Calculated properties

DFT (r2SCAN) gives V2Pd8Cu in Immm a net magnetic moment μ of 0.00 μ_B/atom.